When Sr2YLuAg2Se6 (Cm) is calculated with optB88-vdW (remark: doubtful: it includes the strain energy of another functional's geometry), the mixing energy relative to SrYAgSe3 and SrLuAgSe3 in the C2/m structure is -0.060 meV/atom.